We ran DFT (r2SCAN) on a (100)-oriented surface of Ba2HfTaO6 [Fm-3m] and found that its surface energy per unit area is 1.25 J/m².

When the (01-12) surface of V5Ga2C3 [R-3m] is calculated with DFT (r2SCAN), the surface energy per unit area is 2.05 J/m².

We ran DFT (r2SCAN) on a (221)-oriented surface of Cu4Si [P213] and found that its surface energy per unit area is 1.49 J/m².

We ran r²SCAN+rVV10 on the (101) surface of (C2H6)(CH4)(HCl)2(PCl2F) [P1] and found that its surface energy per unit area is 0.09 J/m².